Simulation summary

AM05 run on Sn4Si4C3Ge5 (P1), Bi substituting for Ge (site 1 of 5), 1 in 10 finished: electronic density of states near the Fermi level (within about 0.4 eV) = 0.168 states/eV per atom
BEEF-vdW run on Sn4BiTe5 (I4/m), I substituting for Te (next to 1 Bi and 5 Sn), 1 in 15 finished: electronic density of states near the Fermi level (within about 0.4 eV) = 0.460 states/eV per atom
BEEF-vdW run on Pt2Ni3CuAl6 (#38), neutral nickel antisite on the aluminum site (next to 6 Al, 2 Cu, 2 Ni and 4 Pt), 24-atom cell finished: electronic density of states near the Fermi level (within about 0.4 eV) = 0.411 states/eV per atom
PBEsol run on Co4Pt5Ni4 (#87) finished: electronic density of states near the Fermi level (within about 0.4 eV) = 1.213 states/eV per atom, DOS spin polarization near EF = -54.11 %, largest local magnetic moment (spin contribution) = 1.823 μ_B
HSE06 run on full-Heusler MnCo2Al, copper dopant on a manganese site, 1 in 8 finished: electronic density of states near the Fermi level (within about 0.4 eV) = 0.517 states/eV per atom, DOS spin polarization near EF = -34.21 %, net spin magnetization integrated over the cell = 38.16 μ_B, largest local magnetic moment (spin contribution) = 3.417 μ_B
PBEsol run on CaMgScIn (F-43m), Ag substituting for Mg, 1 in 8 finished: electronic density of states near the Fermi level (within about 0.4 eV) = 0.648 states/eV per atom
r²SCAN+SOC run on Ti2Rh (#139), calcium dopant on a rhodium site, 1 in 9 finished: electronic density of states near the Fermi level (within about 0.4 eV) = 0.732 states/eV per atom
HSE06 run on TaVCrC2 (R3m), N substituting for C (next to 3 Ta and 3 V), 1 in 14 finished: electronic density of states near the Fermi level (within about 0.4 eV) = 0.524 states/eV per atom